Relaxed structures from a DFT study of these cases:
- an O vacancy with added N near the interface of amorphous SiO2 on amorphous InGaZnO4 (model 2)
- an O vacancy near the interface of amorphous SiO2 on amorphous InGaZnO4 (model 2)

They can include metastable forms and reference structures, such as a clean host or a free molecule. Learned potentials proposed many of the starting structures, and made any amorphous part.

A periodic cell (Ga20In20NO149Si35Zn20, charge +5), relaxed in r2SCAN:
245
Lattice="11 0 0 0 11 0 0 0 26.7144" pbc="T T T"
O 4.77 3.232 0.035
O 3.186 8.853 0.026
O 6.87 1.427 0.41
Zn 8.747 1.277 0.524
O 10.988 8.159 0.478
Zn 10.853 3.322 0.56
O 7.277 3.894 0.66
O 6.936 6.946 0.802
O 6.588 9.458 0.919
Ga 2.696 10.427 1.033
O 4.014 0.673 1.058
O 9.457 10.545 1.122
Zn 5.764 0.177 1.359
Zn 2.834 2.09 1.623
Zn 3.233 7.703 1.602
Zn 0.204 5.978 1.733
O 4.172 6.088 1.707
O 9.587 2.459 1.829
O 9.314 5.816 1.899
O 1.477 0.516 2.049
O 0.987 4.201 1.971
In 8.044 9.527 2.478
Zn 10.495 0.724 2.551
In 5.937 6.619 2.616
O 3.311 9.353 2.616
In 7.996 3.493 2.745
O 1.615 6.986 2.66
O 3.283 3.158 3.082
In 2.945 5.182 3.186
O 6.272 10.568 3.334
O 7.639 7.746 3.528
O 8.867 0.002 3.636
O 6.6 2.237 3.566
O 7.031 5.187 3.656
Ga 8.884 6.159 3.717
Ga 4.564 10.007 3.78
In 0.341 3.493 3.855
Zn 1.877 0.434 4.021
Zn 4.733 2.371 4.061
Ga 0.943 8 4.05
O 9.426 4.256 4.25
O 0.273 1.518 4.267
O 4.491 6.205 4.389
O 3.78 0.546 4.457
O 10.407 6.979 4.505
Ga 7.282 0.833 4.573
O 0.796 9.748 4.637
O 1.67 4.681 5.074
O 4.962 8.878 5.18
Zn 10.018 0.046 5.276
Ga 5.879 5.104 5.295
Zn 6.955 8.461 5.426
O 4.63 3.684 5.579
O 1.953 7.564 5.578
O 8.66 1.413 5.746
Ga 3.837 7.492 5.671
O 6.595 6.689 6.147
O 8.387 9.556 6.073
O 6.159 0.924 6.22
Ga 2.873 3.727 6.226
O 7.149 4.187 6.364
In 0.304 6.261 6.378
O 2.515 1.906 6.453
In 9.145 3.289 6.457
In 4.124 0.443 6.607
Ga 1.173 9.543 6.563
O 0.136 0.061 6.905
O 9.541 5.32 6.941
O 4.068 6.659 7.239
O 2.886 9.795 7.155
Zn 6.248 2.739 7.33
Ga 7.787 5.814 7.274
Zn 7.883 0.462 7.431
O 0.012 3.153 7.425
Ga 0.953 1.587 7.491
O 10.976 8.363 7.459
Ga 9.12 8.881 7.623
O 2.84 4.226 7.974
O 8.08 2.345 8.172
O 8.37 7.349 8.269
O 1.01 6.083 8.364
Zn 5.614 7.011 8.394
Ga 2.902 6.039 8.532
O 4.42 0.649 8.661
O 8.44 10.161 8.78
Zn 3.347 2.602 8.952
O 5.416 3.068 9
Zn 0.137 4.409 8.973
O 6.899 5.527 8.976
O 5.553 8.789 8.98
O 1.693 1.526 9.164
In 3.66 9.698 9.203
Ga 0.653 7.93 9.355
O 2.562 7.802 9.553
Ga 8.702 6.27 9.842
Ga 8.55 2.712 9.91
O 4.259 5.918 9.852
Ga 5.578 4.575 10.037
O 9.372 4.468 10.113
O 0.507 9.694 10.055
O 9.953 1.556 10.16
Zn 9.78 10.611 10.162
O 10.287 7.199 10.296
In 6.958 9 10.486
In 5.212 1.373 10.56
Ga 0.666 1.982 10.605
O 0.962 3.849 10.833
O 3.787 2.895 10.869
O 3.506 10.616 11.086
O 7.295 2.182 11.156
O 7.834 7.152 11.195
Ga 3.717 7.104 11.296
O 6.056 10.679 11.389
O 8.675 9.783 11.597
Ga 2.644 3.949 11.765
O 5.941 4.777 11.796
In 1.578 10.149 11.792
O 5.316 7.946 11.92
Zn 10.497 4.697 12.031
O 0.943 1.139 12.169
O 2.976 5.699 12.298
In 9.634 7.997 12.337
O 2.692 8.292 12.329
In 7.529 0.402 12.627
Zn 6.924 3.422 12.766
O 10.776 6.349 12.861
In 6.691 6.436 12.857
In 4.347 9.681 12.899
Zn 1.435 7.097 13.308
O 0.311 9.09 13.335
O 6.112 1.905 13.541
O 2.495 3.446 13.498
O 8.107 4.788 13.518
O 10.312 3.478 13.628
O 2.448 10.498 13.844
O 9.032 0.798 13.855
O 8.139 7.636 13.859
In 0.885 2.107 14.007
O 5.685 10.536 14.207
In 3.417 5.077 14.381
O 5.236 6.246 14.436
Si 1.133 9.877 14.543
Si 9.158 4.136 14.608
Si 5.594 1.044 14.837
O 0.166 0.103 15.027
Si 9.515 0.044 15.177
O 2.146 6.54 15.157
O 4.112 1.508 15.284
O 8.903 9.575 15.325
O 8.254 3.08 15.434
Si 8.146 8.162 15.401
O 4.003 8.277 15.641
O 9.854 5.063 15.743
O 1.621 2.485 15.823
Si 5.264 7.256 15.752
O 6.584 8.143 15.843
O 1.414 8.942 15.812
O 6.59 1.213 16.105
Si 2.51 7.807 16.144
Si 3.147 2.397 16.22
O 3.869 3.965 16.209
O 9.193 0.864 16.516
Si 7.982 1.928 16.539
O 8.917 7.309 16.507
O 5.004 6.24 16.983
Si 9.419 5.891 17.074
Si 4.625 4.753 17.483
O 3.175 1.92 17.746
O 2.551 7.585 17.724
O 5.928 3.947 17.888
O 8.238 5.157 17.901
O 8.006 2.511 18.036
O 10.618 6.178 18.114
O 0.731 0.748 18.399
Si 7.416 3.921 18.528
O 3.607 4.796 18.708
Si 1.982 1.745 18.817
O 9.847 9.735 19.131
O 1.323 3.16 19.247
Si 2.55 7.9 19.318
Si 10.79 0.025 19.51
Si 10.808 6.526 19.69
O 2.941 9.425 19.668
O 1.095 7.48 19.869
O 2.799 1.077 20.05
O 7.376 3.971 20.138
O 3.627 6.988 20.097
Si 3.715 5.389 20.218
O 9.792 1.066 20.287
O 9.569 7.379 20.323
Si 9.159 8.939 20.404
O 10.989 5.113 20.489
Si 1.137 3.977 20.623
O 7.536 9.038 20.637
Si 2.431 10.62 20.636
O 0.828 10.524 20.671
O 5.108 5.055 20.906
O 2.511 4.723 21.06
Si 6.489 4.435 21.397
Si 9.255 0.478 21.701
O 9.612 9.853 21.721
O 7.633 0.457 21.825
O 0.826 2.868 21.775
O 5.394 9.92 21.914
Si 6.999 9.939 21.892
O 7.271 5.572 22.234
O 2.966 10.604 22.155
O 6.141 3.174 22.362
O 9.949 1.339 22.897
Si 4.355 10.597 22.939
Si 0.337 2.136 23.091
O 5.014 0.994 23.433
O 8.921 7.335 23.441
O 7.362 9.415 23.407
O 9.487 4.867 23.453
Si 8.204 5.877 23.489
Si 5.489 2.508 23.644
O 1.361 1.157 23.937
O 4.104 3.253 24.167
O 0.915 5.789 24.183
Si 8.599 8.735 24.159
O 0.292 3.266 24.276
O 4.032 9.81 24.335
O 9.912 9.632 24.39
Si 10.692 4.726 24.467
O 3.104 7.316 24.63
O 6.54 2.703 24.904
O 7.439 5.69 24.892
Si 2.18 6.12 25.084
Si 3.934 8.562 25.3
Si 1.301 1.297 25.541
O 5.42 8.054 25.648
Si 3.579 3.435 25.657
O 8.098 8.411 25.725
O 2.9 4.893 25.793
O 10.269 4.82 26.074
In 10.544 10.217 26.137
O 1.586 10.794 26.147
O 10.811 1.578 26.228
O 2.381 2.392 26.179
N 0.748 7.83 26.292
Si 6.351 2.851 26.5
O 1.327 6.692 26.553
Si 6.72 8.245 26.551
In 8.327 5.586 26.688

A periodic cell (Ga20In20NO149Si35Zn20, charge +4, net moment 1 μB), relaxed in r2SCAN:
245
Lattice="11 0 0 0 11 0 0 0 26.7144" pbc="T T T"
O 4.764 3.212 0.027
In 8.361 5.596 0.011
O 1.434 6.874 0.02
O 3.308 8.947 0.031
Zn 8.896 1.176 0.334
O 6.974 1.433 0.333
Zn 10.852 3.29 0.605
O 7.232 3.925 0.639
O 10.415 7.44 0.708
O 7.021 7.006 0.822
O 6.617 9.493 0.895
O 9.587 10.43 1.042
Ga 2.77 10.456 1.046
O 4.086 0.701 1.173
Zn 5.869 0.244 1.367
Zn 3.077 7.684 1.523
Zn 2.846 2.119 1.621
O 4.163 6.145 1.726
O 9.578 2.365 1.811
Zn 0.121 5.889 1.768
O 1.513 0.536 2.026
O 0.977 4.163 2.027
O 9.181 5.456 2.047
In 8.115 9.465 2.405
Zn 10.512 0.679 2.489
In 5.947 6.596 2.597
O 3.269 9.327 2.623
In 8.035 3.495 2.68
O 1.579 6.915 2.735
O 3.314 3.176 3.092
In 2.93 5.188 3.177
O 6.306 10.513 3.333
O 6.633 2.204 3.507
O 7.653 7.711 3.523
O 8.903 10.937 3.589
O 6.988 5.149 3.701
Ga 4.573 9.98 3.732
Ga 8.828 6.077 3.794
In 0.325 3.44 3.894
Zn 1.896 0.376 3.981
Zn 4.771 2.353 4.029
Ga 0.898 7.949 4.079
O 0.294 1.456 4.257
O 3.796 0.521 4.435
O 9.413 4.16 4.377
O 4.462 6.163 4.421
Ga 7.309 0.79 4.513
O 10.362 6.913 4.551
O 0.773 9.704 4.636
O 1.647 4.644 5.115
Zn 10.053 0.034 5.235
O 4.943 8.857 5.161
Ga 5.86 5.08 5.308
Zn 6.94 8.44 5.391
O 4.649 3.623 5.601
O 1.921 7.548 5.619
O 8.661 1.355 5.719
Ga 3.815 7.474 5.66
O 8.355 9.532 6.086
O 6.16 0.901 6.194
Ga 2.882 3.683 6.215
O 6.595 6.673 6.166
In 9.128 3.243 6.447
O 7.142 4.173 6.39
In 0.309 6.176 6.383
O 2.518 1.867 6.465
In 4.13 0.404 6.572
Ga 1.166 9.493 6.558
O 0.13 0.015 6.908
O 9.554 5.268 7.057
O 4.058 6.664 7.244
O 2.878 9.775 7.153
Zn 6.23 2.697 7.308
Ga 7.788 5.781 7.286
Zn 7.863 0.4 7.377
O 10.998 3.099 7.431
Ga 0.951 1.54 7.489
O 10.963 8.329 7.477
Ga 9.114 8.853 7.615
O 2.86 4.197 7.962
O 8.069 2.287 8.159
O 8.345 7.338 8.281
O 1.02 6.052 8.376
Zn 5.629 7.007 8.354
Ga 2.908 6.004 8.525
O 4.418 0.636 8.638
O 8.424 10.131 8.785
Zn 3.342 2.567 8.933
Zn 0.086 4.392 8.947
O 5.433 3.044 9.004
O 6.893 5.515 8.991
O 5.545 8.776 8.972
O 1.687 1.492 9.169
In 3.654 9.685 9.185
Ga 0.648 7.896 9.348
O 2.561 7.786 9.567
Ga 8.689 6.249 9.839
Ga 8.539 2.683 9.887
O 4.248 5.891 9.852
Ga 5.57 4.561 10.032
O 9.353 4.442 10.127
O 0.495 9.661 10.059
Zn 9.783 10.598 10.137
O 9.947 1.54 10.168
O 10.287 7.158 10.298
In 6.981 9.007 10.441
In 5.217 1.362 10.532
Ga 0.66 1.978 10.599
O 0.954 3.842 10.829
O 3.779 2.881 10.854
O 3.504 10.605 11.07
O 7.296 2.168 11.154
O 7.834 7.156 11.188
Ga 3.699 7.106 11.271
O 6.057 10.667 11.374
O 8.679 9.781 11.59
Ga 2.641 3.945 11.745
O 5.939 4.767 11.796
In 1.577 10.147 11.777
O 5.303 7.936 11.906
Zn 10.491 4.693 12.021
O 0.942 1.138 12.166
O 2.962 5.699 12.286
In 9.635 7.99 12.321
O 2.686 8.291 12.331
In 7.532 0.399 12.606
Zn 6.936 3.42 12.756
In 6.684 6.44 12.836
O 10.768 6.341 12.871
In 4.352 9.676 12.876
Zn 1.432 7.091 13.292
O 0.302 9.098 13.322
O 6.124 1.906 13.54
O 2.511 3.443 13.485
O 8.111 4.787 13.523
O 10.32 3.477 13.637
O 8.138 7.637 13.85
O 2.445 10.505 13.833
O 9.013 0.795 13.861
In 0.902 2.109 14.001
O 5.674 10.538 14.197
In 3.424 5.082 14.359
O 5.239 6.253 14.424
Si 1.129 9.882 14.525
Si 9.165 4.139 14.613
Si 5.6 1.045 14.829
O 0.164 0.11 15.019
O 2.15 6.538 15.149
Si 9.514 0.044 15.177
O 4.123 1.522 15.286
O 8.921 9.567 15.332
O 8.261 3.087 15.448
Si 8.143 8.164 15.389
O 3.999 8.286 15.617
O 9.861 5.067 15.749
Si 5.266 7.272 15.732
O 1.637 2.499 15.818
O 6.576 8.173 15.817
O 1.406 8.942 15.791
O 6.596 1.206 16.1
Si 2.508 7.814 16.124
Si 3.163 2.418 16.218
O 3.884 3.988 16.202
O 9.195 0.863 16.518
Si 7.982 1.926 16.543
O 8.879 7.295 16.506
O 5.025 6.263 16.971
Si 9.42 5.895 17.079
Si 4.641 4.779 17.475
O 3.197 1.96 17.75
O 2.559 7.61 17.706
O 5.94 3.968 17.884
O 8.266 5.141 17.924
O 7.992 2.5 18.044
O 10.617 6.22 18.111
O 0.754 0.801 18.387
Si 7.42 3.918 18.543
O 3.626 4.84 18.701
Si 2.002 1.793 18.823
O 9.852 9.796 19.113
O 1.351 3.213 19.245
Si 2.557 7.949 19.295
Si 10.805 0.078 19.493
O 2.95 9.476 19.631
Si 10.816 6.58 19.686
O 1.101 7.538 19.847
O 2.81 1.117 20.057
O 3.635 7.045 20.076
O 7.373 3.97 20.152
Si 3.741 5.449 20.207
O 9.826 1.136 20.265
O 9.582 7.446 20.314
Si 9.169 9.008 20.395
O 0.018 5.17 20.485
Si 1.166 4.029 20.625
O 7.547 9.118 20.616
O 0.838 10.555 20.646
Si 2.44 10.652 20.626
O 5.154 5.155 20.871
O 2.545 4.775 21.051
Si 6.492 4.474 21.407
Si 9.275 0.565 21.684
O 9.622 9.936 21.703
O 7.651 0.552 21.777
O 0.865 2.913 21.766
O 5.404 10.043 21.857
Si 7.008 10.04 21.859
O 2.956 10.6 22.149
O 6.053 3.226 22.343
O 7.303 5.572 22.26
O 9.955 1.443 22.87
Si 4.355 10.642 22.923
Si 0.357 2.212 23.098
O 4.933 1.066 23.43
O 8.885 7.433 23.388
O 7.356 9.524 23.374
O 9.527 4.965 23.497
Si 8.227 5.95 23.509
Si 5.419 2.578 23.647
O 1.345 1.202 23.945
Si 8.591 8.832 24.129
O 4.055 3.342 24.189
O 0.351 3.362 24.255
O 4.105 9.806 24.296
O 0.874 5.922 24.355
O 9.878 9.764 24.375
Si 10.711 4.791 24.535
O 3.097 7.359 24.689
O 6.507 2.75 24.87
O 7.481 5.776 24.92
Si 2.123 6.252 25.289
Si 3.986 8.585 25.3
Si 1.269 1.315 25.555
O 5.462 8.033 25.632
Si 3.542 3.499 25.692
O 8.099 8.489 25.679
O 2.865 4.954 25.89
O 10.251 4.768 26.128
In 10.755 9.869 26.13
O 1.629 10.824 26.142
O 10.796 1.623 26.217
O 2.364 2.414 26.198
Si 6.36 2.852 26.477
Si 6.754 8.275 26.531
N 0.364 7.798 26.624

A periodic cell (Ga20In20NO149Si35Zn20, charge +4, net moment 1 μB), relaxed in r2SCAN:
245
Lattice="11 0 0 0 11 0 0 0 26.7144" pbc="T T T"
O 4.836 3.239 0.043
O 3.258 9 0.063
Zn 9.035 1.256 0.216
O 7.113 1.525 0.354
Zn 10.851 3.485 0.572
O 7.288 4.026 0.624
O 6.845 7.057 0.869
O 10.009 10.56 0.859
O 6.89 9.662 0.996
Ga 2.867 10.528 1.209
O 4.246 0.704 1.344
Zn 0.287 6.245 1.359
O 10.913 8.652 1.412
N 9.79 9.359 1.429
Zn 3.054 7.669 1.482
Zn 6.08 0.408 1.593
Zn 2.97 2.169 1.595
O 4.058 6.08 1.64
O 9.594 2.485 1.813
O 9.392 6.039 1.774
O 0.955 4.382 1.954
O 1.619 0.663 2.129
Zn 10.608 0.84 2.467
In 5.825 6.429 2.566
In 7.88 3.397 2.652
O 1.614 6.977 2.714
O 3.298 9.292 2.651
In 8.048 9.279 2.763
O 3.248 3.185 3.14
In 2.821 5.196 3.114
O 6.534 1.938 3.331
O 8.906 0.006 3.508
O 6.57 4.803 3.544
Ga 9.037 6.212 3.588
O 7.548 7.449 3.646
O 6.323 10.321 3.557
In 0.196 3.615 3.739
Ga 4.524 9.95 3.817
Zn 4.748 2.371 4.023
Ga 0.909 8.111 3.951
Zn 1.907 0.647 4.103
O 9.265 4.374 4.083
O 0.233 1.653 4.252
O 4.35 6.153 4.395
O 3.82 0.537 4.471
O 10.388 7.107 4.498
Ga 7.277 0.717 4.561
O 0.786 9.847 4.595
Zn 10.084 0.146 5.136
O 1.537 4.679 5.108
Ga 5.754 5.012 5.257
O 4.821 8.851 5.279
Zn 6.766 8.376 5.489
O 4.561 3.572 5.649
Ga 3.705 7.43 5.635
O 1.849 7.66 5.568
O 8.631 1.379 5.692
O 8.219 9.498 6.012
O 6.138 0.913 6.218
Ga 2.757 3.667 6.185
O 6.425 6.595 6.199
O 7.109 4.129 6.315
In 0.273 6.267 6.31
O 2.407 1.834 6.386
In 9.088 3.223 6.483
Ga 1.117 9.52 6.506
In 4.092 0.415 6.594
O 9.509 5.269 6.826
O 0.033 0.024 6.873
Ga 7.753 5.755 7.193
O 3.929 6.622 7.219
O 2.784 9.843 7.194
Zn 6.164 2.717 7.302
Zn 7.805 0.41 7.385
O 10.912 8.351 7.43
Ga 0.885 1.517 7.485
O 10.927 3.076 7.475
Ga 9.058 8.853 7.525
O 2.736 4.152 7.955
O 8.012 2.289 8.158
Zn 5.556 6.974 8.248
O 8.35 7.295 8.174
O 0.945 6.064 8.327
Ga 2.83 5.968 8.523
O 4.399 0.634 8.643
O 8.383 10.106 8.726
Zn 3.299 2.555 8.934
Zn 0.109 4.382 8.946
O 6.882 5.5 8.93
O 5.494 8.73 8.929
O 5.372 3.059 9.001
O 1.653 1.454 9.145
In 3.611 9.666 9.169
Ga 0.595 7.896 9.305
O 2.507 7.754 9.562
O 4.208 5.866 9.819
Ga 8.648 6.242 9.774
Ga 8.522 2.677 9.878
Ga 5.576 4.586 9.994
O 0.448 9.649 10.035
O 9.915 1.514 10.142
O 9.329 4.436 10.084
Zn 9.729 10.571 10.094
O 10.233 7.158 10.254
In 6.905 8.97 10.423
In 5.198 1.366 10.526
Ga 0.631 1.945 10.577
O 0.921 3.815 10.81
O 3.694 2.788 10.86
O 7.276 2.153 11.139
O 7.788 7.127 11.138
O 3.463 10.56 11.053
Ga 3.657 7.087 11.239
O 6.017 10.653 11.344
O 8.625 9.752 11.546
Ga 2.611 3.915 11.73
O 5.922 4.742 11.765
In 1.536 10.116 11.752
O 5.269 7.916 11.874
Zn 10.449 4.67 11.994
O 0.9 1.109 12.147
O 2.941 5.668 12.255
In 9.6 7.972 12.272
O 2.654 8.259 12.32
In 7.497 0.368 12.582
Zn 6.922 3.401 12.744
O 10.733 6.324 12.827
In 6.661 6.417 12.806
In 4.309 9.649 12.862
Zn 1.396 7.061 13.265
O 0.268 9.073 13.297
O 6.091 1.888 13.511
O 2.476 3.423 13.471
O 8.091 4.772 13.512
O 10.298 3.468 13.621
O 8.99 0.762 13.823
O 8.117 7.61 13.813
O 2.416 10.482 13.808
In 0.869 2.084 13.977
O 5.646 10.519 14.166
In 3.402 5.058 14.331
O 5.222 6.217 14.392
Si 1.101 9.855 14.498
Si 9.147 4.125 14.605
Si 5.568 1.025 14.801
O 0.139 0.082 14.994
Si 9.489 0.013 15.141
O 2.123 6.51 15.112
O 4.092 1.5 15.26
O 8.899 9.536 15.295
O 8.239 3.057 15.415
Si 8.13 8.129 15.357
O 3.987 8.251 15.571
Si 5.252 7.235 15.701
O 1.6 2.467 15.795
O 9.843 5.034 15.762
O 6.564 8.133 15.788
O 1.391 8.914 15.762
O 6.569 1.184 16.069
Si 2.495 7.785 16.081
Si 3.127 2.395 16.19
O 3.847 3.965 16.177
O 9.167 0.827 16.482
Si 7.961 1.895 16.508
O 8.877 7.271 16.477
O 5.012 6.226 16.939
Si 9.394 5.875 17.087
Si 4.625 4.742 17.447
O 3.166 1.943 17.721
O 2.56 7.564 17.658
O 5.921 3.915 17.836
O 8.218 5.122 17.9
O 7.988 2.468 18.008
O 10.554 6.208 18.161
O 0.743 0.781 18.444
Si 7.397 3.876 18.507
O 3.637 4.809 18.692
Si 2.007 1.773 18.831
Si 2.588 7.923 19.242
O 1.374 3.187 19.289
O 9.857 9.789 19.285
O 2.995 9.456 19.54
Si 10.848 0.06 19.599
Si 10.848 6.558 19.726
O 1.141 7.515 19.813
O 2.872 1.097 20.025
O 3.671 7.032 20.028
O 7.358 3.899 20.114
Si 3.778 5.439 20.188
O 9.917 1.14 20.402
O 0.076 5.149 20.517
O 9.684 7.431 20.462
Si 9.279 8.99 20.614
Si 2.54 10.619 20.577
Si 1.222 4.009 20.67
O 0.942 10.514 20.683
O 5.202 5.173 20.838
O 7.684 9.041 20.977
O 2.604 4.765 21.061
Si 6.52 4.453 21.374
Si 9.381 0.581 21.829
O 0.949 2.905 21.834
O 9.788 9.964 21.878
O 7.759 0.536 21.955
O 3.159 10.541 22.05
O 7.398 5.53 22.184
Si 7.218 10.006 22.215
O 6.055 3.241 22.343
O 5.626 9.867 22.301
O 10.038 1.482 23.008
Si 4.417 10.634 23.021
Si 0.449 2.254 23.199
O 4.951 1.096 23.445
O 9.631 4.977 23.448
O 8.883 7.39 23.434
Si 8.273 5.884 23.471
Si 5.442 2.606 23.662
O 7.763 9.686 23.74
O 1.403 1.219 24.055
O 4.092 3.373 24.224
O 0.458 3.439 24.314
O 1.019 5.977 24.286
Si 8.857 8.691 24.373
O 3.918 9.907 24.387
Si 10.819 4.891 24.499
O 10.312 9.288 24.696
O 7.475 5.639 24.843
O 3.291 7.338 24.801
O 6.553 2.761 24.865
Si 2.182 6.301 25.358
Si 4.045 8.669 25.37
Si 1.295 1.312 25.668
Si 3.579 3.52 25.729
O 5.596 8.41 25.681
O 2.848 4.941 25.939
O 8.255 8.239 25.87
O 10.303 4.976 26.079
In 0.674 9.074 26.109
O 10.86 1.781 26.295
O 2.454 2.395 26.269
O 1.711 10.866 26.29
Si 6.439 2.912 26.467
O 1.401 7.078 26.596
In 8.325 5.769 26.659
Si 6.846 8.415 26.674

A periodic cell (Ga20In20NO149Si35Zn20, charge +5), relaxed in r2SCAN:
245
Lattice="11 0 0 0 11 0 0 0 26.7144" pbc="T T T"
O 4.869 3.303 0.028
Zn 9.046 1.399 0.177
O 7.133 1.577 0.3
O 9.794 10.46 0.351
Zn 10.863 3.529 0.618
O 7.335 4.053 0.658
O 6.829 7.088 0.899
O 10.818 8.786 1.094
N 9.756 9.46 1.085
O 6.849 9.688 1.056
O 4.244 0.764 1.232
Ga 2.907 10.547 1.173
Zn 0.319 6.301 1.319
Zn 6.065 0.48 1.493
Zn 3.1 7.702 1.476
Zn 2.966 2.198 1.557
O 4.043 6.088 1.653
O 9.434 6.301 1.726
O 9.597 2.442 1.841
O 0.913 4.467 1.989
O 1.658 0.63 2.139
Zn 10.728 0.884 2.496
In 5.824 6.401 2.587
O 3.517 9.328 2.557
In 7.863 3.341 2.718
O 1.603 7.11 2.682
In 8.089 9.287 2.754
O 3.159 3.22 3.104
In 2.782 5.252 3.128
O 6.409 1.869 3.224
O 9.473 10.64 3.323
Ga 9.09 6.298 3.549
O 6.477 4.72 3.553
O 7.556 7.467 3.652
In 0.179 3.648 3.777
O 6.476 10.275 3.777
O 9.254 4.467 3.939
Ga 4.607 9.955 3.854
Zn 4.674 2.457 3.958
Ga 0.951 8.134 4.04
Zn 1.954 0.654 4.145
O 0.303 1.697 4.282
O 4.342 6.171 4.399
O 3.898 0.554 4.483
O 10.398 7.177 4.531
Ga 7.012 0.839 4.691
O 0.991 9.869 4.664
Zn 10.028 0.201 5.107
O 8.601 1.61 5.143
O 1.534 4.697 5.112
Ga 5.728 5.013 5.279
O 4.805 8.868 5.333
Zn 6.788 8.419 5.502
O 4.525 3.567 5.632
O 1.861 7.591 5.618
Ga 3.712 7.423 5.672
Ga 2.732 3.663 6.194
O 6.457 6.603 6.168
O 8.162 9.616 6.177
O 6.11 0.927 6.34
O 7.074 4.098 6.345
In 0.256 6.258 6.337
O 2.366 1.821 6.367
In 9.04 3.139 6.476
In 4.023 0.426 6.63
Ga 1.087 9.569 6.559
O 9.489 5.208 6.685
O 10.933 0.055 6.844
Ga 7.774 5.74 7.159
O 3.961 6.566 7.229
O 2.745 9.863 7.261
Zn 6.151 2.735 7.386
Ga 0.842 1.516 7.483
O 10.88 3.065 7.462
O 10.923 8.369 7.465
Zn 7.578 0.197 7.564
Ga 9.079 8.843 7.602
O 2.726 4.125 7.967
O 8.009 2.104 8.096
O 8.44 7.221 8.143
O 0.938 6.04 8.339
Zn 5.569 6.969 8.259
Ga 2.832 5.951 8.535
O 4.425 0.626 8.664
O 6.873 5.507 8.905
O 5.514 8.727 8.931
O 8.342 9.987 8.88
Zn 3.295 2.538 8.961
Zn 0.098 4.357 8.959
O 1.639 1.438 9.123
O 5.373 3.055 9.069
In 3.63 9.651 9.207
Ga 0.604 7.872 9.345
O 2.513 7.733 9.567
Ga 8.521 2.601 9.836
O 4.204 5.847 9.838
Ga 8.66 6.2 9.776
O 9.298 4.375 9.983
Ga 5.603 4.606 10.01
O 9.93 1.467 10.109
O 0.44 9.62 10.077
Zn 9.718 10.533 10.207
O 10.241 7.115 10.277
In 6.898 8.923 10.482
In 5.184 1.351 10.597
Ga 0.638 1.912 10.582
O 0.908 3.788 10.82
O 3.627 2.708 10.886
O 7.287 2.112 11.118
O 7.793 7.074 11.143
O 3.468 10.546 11.082
Ga 3.666 7.06 11.264
O 6.018 10.625 11.365
O 8.62 9.705 11.637
Ga 2.609 3.896 11.749
O 5.929 4.709 11.78
In 1.542 10.094 11.784
O 5.283 7.892 11.888
Zn 10.514 4.63 12.059
O 0.881 1.08 12.155
O 2.947 5.645 12.271
In 9.607 7.925 12.305
O 2.67 8.24 12.338
In 7.477 0.314 12.64
Zn 6.97 3.363 12.726
O 10.761 6.298 12.848
In 6.674 6.374 12.831
In 4.309 9.62 12.901
Zn 1.405 7.064 13.312
O 0.283 9.035 13.328
O 6.075 1.881 13.497
O 2.464 3.412 13.488
O 8.121 4.74 13.496
O 10.318 3.44 13.654
O 8.988 0.783 13.836
O 8.126 7.56 13.835
O 2.413 10.468 13.83
In 0.882 2.048 13.998
O 5.663 10.518 14.174
In 3.398 5.042 14.354
O 5.22 6.203 14.398
Si 1.1 9.837 14.528
Si 9.16 4.112 14.62
Si 5.565 1.031 14.806
O 0.131 0.066 15.003
Si 9.479 0.013 15.147
O 2.13 6.504 15.142
O 4.085 1.488 15.26
O 8.877 9.536 15.261
O 8.246 3.058 15.435
Si 8.132 8.119 15.367
O 3.992 8.247 15.565
Si 5.254 7.225 15.704
O 1.604 2.454 15.814
O 9.845 5.051 15.756
O 6.565 8.123 15.788
O 1.397 8.909 15.796
O 6.564 1.199 16.069
Si 2.507 7.782 16.107
Si 3.133 2.386 16.204
O 3.86 3.952 16.186
O 9.155 0.812 16.495
Si 7.96 1.894 16.524
O 8.891 7.291 16.497
O 5.013 6.219 16.942
Si 9.4 5.883 17.091
Si 4.623 4.74 17.461
O 3.178 1.94 17.734
O 2.595 7.575 17.682
O 5.915 3.921 17.877
O 8.217 5.125 17.886
O 7.984 2.469 18.021
O 10.562 6.205 18.165
O 0.749 0.778 18.442
Si 7.405 3.885 18.516
O 3.612 4.824 18.687
Si 2.006 1.779 18.832
O 1.363 3.191 19.283
Si 2.596 7.931 19.267
O 9.857 9.791 19.276
Si 10.849 0.061 19.594
O 3.007 9.461 19.572
Si 10.85 6.565 19.727
O 1.139 7.528 19.815
O 2.864 1.112 20.036
O 7.399 3.925 20.124
O 3.665 7.03 20.063
Si 3.769 5.434 20.19
O 9.915 1.144 20.392
O 0.077 5.159 20.524
O 9.679 7.434 20.46
Si 9.271 8.992 20.599
Si 2.536 10.636 20.586
Si 1.215 4.013 20.664
O 0.938 10.521 20.688
O 5.201 5.147 20.814
O 7.674 9.041 20.965
O 2.603 4.752 21.068
Si 6.516 4.442 21.366
Si 9.368 0.583 21.811
O 0.93 2.911 21.829
O 7.746 0.542 21.935
O 9.774 9.967 21.866
O 3.152 10.586 22.066
O 7.34 5.517 22.233
Si 7.212 10.012 22.197
O 6.054 3.204 22.305
O 5.618 9.874 22.295
O 10.02 1.475 23.004
Si 4.423 10.656 23.016
Si 0.425 2.255 23.183
O 4.981 1.093 23.494
O 9.581 4.968 23.483
Si 8.225 5.875 23.507
O 8.829 7.38 23.451
Si 5.464 2.614 23.651
O 7.758 9.702 23.729
O 1.386 1.228 24.05
O 4.111 3.388 24.203
O 0.422 3.426 24.317
O 1.004 5.952 24.258
Si 8.838 8.695 24.362
O 3.905 9.913 24.375
Si 10.792 4.882 24.504
O 10.326 9.229 24.637
O 3.258 7.356 24.746
O 6.581 2.832 24.844
O 7.445 5.662 24.898
Si 2.173 6.289 25.317
Si 4.032 8.667 25.336
Si 1.308 1.371 25.657
Si 3.613 3.551 25.708
O 5.56 8.428 25.73
In 0.881 9.078 25.837
O 2.876 4.967 25.917
O 8.224 8.302 25.885
O 10.304 4.983 26.095
O 10.895 1.836 26.34
O 2.475 2.439 26.252
O 1.711 10.923 26.284
Si 6.471 2.987 26.447
O 1.392 7.083 26.54
In 8.341 5.818 26.687
Si 6.821 8.443 26.708
O 3.167 8.999 26.711
